Calculated properties

compound, case, method, remark, result
CCCH2CHCHCCH2CH ring adsorbed on Rh(211), -, rev-vdW-DF2, this method missed its lab check, formation energy (against CH4(g) and H2(g)) 7.67 eV
SiSiSi adsorbate on Ru(10-15), -, rev-vdW-DF2, "this method missed its lab check; an adsorbate's atoms are at most weakly bonded to each other; some starts fell apart, so it may be short-lived", formation energy (against SiH4(g) and H2(g)) -6.49 eV
PH2 adsorbed on Si-terminated tetragonal MoSi2(112), -, RPBE//rev-vdW-DF2, the same calculation in rev-vdW-DF2 missed its lab check, formation energy (against PH3(g) and H2(g)) -0.62 eV
N on O's site in amorphous InGaZnO4 of low density (5.24 g/cm³), "at an O site originally bonded to Zn at 1.99 Å, Zn at 2.00 Å, In at 2.05 Å, In at 2.16 Å, Fermi level at the conduction band minimum, against ½N2 and ½O2", HISS, "a learned potential made the glass; not checked against measurements, and a related check on crystals missed; a single hole may be bound too weakly; one site in one model", formation energy (charge 0) 5.08 eV
CH3CHNHCH3 adsorbate on Ir(111), -, RPBE//rev-vdW-DF2, the same calculation in rev-vdW-DF2 missed its lab check, "formation energy (against CH4(g), NH3(g) and H2(g)) 2.71 eV"
CH3CH adsorbate on Mo(110), -, rev-vdW-DF2, this method missed its lab check, formation energy (against CH4(g) and H2(g)) 0.76 eV
SiI adsorbed on the (111) facet of CoSi2 with Si as the terminating layer, -, r2SCAN+rVV10//rev-vdW-DF2, the same calculation in rev-vdW-DF2 missed its lab check, "formation energy (against SiH4(g), HI(g) and H2(g)) -1.84 eV"
N-for-O substitution in amorphous Ga-Zn oxide with 1 Ga to every 5 Zn, "at an O site originally bonded to Ga at 1.80 Å, Zn at 1.89 Å, Zn at 1.98 Å, Fermi level at the conduction band minimum, against ½N2 and ½O2", HSE06 (relaxed in HSE06), "a learned potential made the glass; not checked against measurements, and a related check on crystals missed; one site in one model", formation energy (charge +1) 5.94 eV; formation energy (charge 0) 4.48 eV; formation energy (charge -1) 4.23 eV
a vacancy of Ti in amorphous TiN, mean over sites, PBEsol on r2SCAN geometries, not checked against measurements; a learned potential made the glass; sites were chosen for an easy hop of the host's atom, formation energy (against bulk Ti) 2.98 eV
CHCCHCCH adsorbate on the Al/Ir-terminated IrAl(110) facet, -, rev-vdW-DF2, this method missed its lab check, formation energy (against CH4(g) and H2(g)) 6.26 eV
CH2C(O)CHC(CH2)O adsorbate on Co(0001), -, r2SCAN+rVV10//rev-vdW-DF2, the same calculation in rev-vdW-DF2 missed its lab check, "formation energy (against CH4(g), H2O(g) and H2(g)) 5.30 eV"
single N-for-O substitution in an amorphous oxide with cation composition In:Ga:Zn = 1:1:2, "at an O site originally bonded to Ga at 1.79 Å, Ga at 1.85 Å, Zn at 1.94 Å, Fermi level at the conduction band minimum, against ½N2 and ½O2", DD-PBE0, "a learned potential made the glass; not checked against measurements, and a related check on crystals missed; a single hole may be bound too weakly; one site in one model", formation energy (charge 0) 4.65 eV
Ta(NH2)(HF)F adsorbed on the nitrogen-terminated (10-11) face of epsilon-phase TaN, -, optB88-vdW//rev-vdW-DF2, the same calculation in rev-vdW-DF2 missed its lab check, "formation energy (against Ta(s), HF(g), NH3(g) and H2(g)) -3.88 eV"
Ni(PF3) adsorbed on the (111) facet of NiSi2 with Si as the terminating layer, -, rev-vdW-DF2, this method missed its lab check, "formation energy (against Ni(s), HF(g), PH3(g) and H2(g)) -3.04 eV"
SiH3SiH2* on TaSi2(10-12) (Si-terminated) with 9.2 Cl per nm² pre-adsorbed, 1.53 nm² cell, rev-vdW-DF2, "this method missed its lab check on clean surfaces; the surface itself rearranges; the layer rearranges into a higher form than its reference, and a lower one may exist; may include a further rebuilding of the surface; the layer is metastable", formation energy (against SiH4(g) and H2(g)) 0.61 eV; change in adsorption energy from the clean surface (positive if weaker) 2.01 eV
O-vacancy defect near the interface between Al2O3 and GaN(0001), "3.8 Å into the amorphous Al2O3 from interface 2, the N face, (000-1), of GaN against Al2O3, at a site bonded to 4 Al, Fermi level at the VBM of GaN, against O2 molecules", HSE06, one site in one model; not checked against measurements, formation energy (charge +1) 3.45 eV; formation energy (charge 0) 6.61 eV